DFT results

PBEsol-1/2 on N 2p and O 2p run on Al3Y4Sr4Ba4SiO17N2F (Cm), shells: N 2p O 2p finished: excess of the least direct gap over the band gap in PBEsol-1/2 on N 2p and O 2p = 0.04 eV